{"formula": "wurtzite AlN", "case": "Li(Al)-S(N), charge 0, spin 1/2, about Cs symmetry, nucleus: N with 3 Al at 1.89 to 1.90 Å and 1 Li at 2.21 Å, with the most spin", "xc": "r2SCAN on HSE06 geometries", "quadrupolar coupling constant CQ for nitrogen-14 [MHz]": 4.97, "spin density integrated over the atom's Voronoi cell [electrons]": 0.693}
{"formula": "beta-Si3N4", "sg": "P63/m", "case": "Al on Si's site next to Mg on Si's site, charge 0, spin 1/2, about C1 symmetry, nucleus: N with 3 Si at 1.72 to 1.73 Å, 2.74 Å from the atom with the most spin", "xc": "r2SCAN on HSE06 geometries", "quadrupolar coupling constant CQ for nitrogen-14 [MHz]": -2.11, "spin density integrated over the atom's Voronoi cell [electrons]": 0.036}
{"formula": "wurtzite GaN", "sg": "P63mc", "case": "Al on Ga's site next to Ca on Ga's site, charge 0, spin 1/2, about C1 symmetry, nucleus: N with 4 Ga at 1.92 to 1.96 Å, 2.89 Å from the atom with the most spin", "xc": "r2SCAN on HSE06 geometries", "quadrupolar coupling constant CQ for nitrogen-14 [MHz]": 0.31, "spin density integrated over the atom's Voronoi cell [electrons]": 0.069}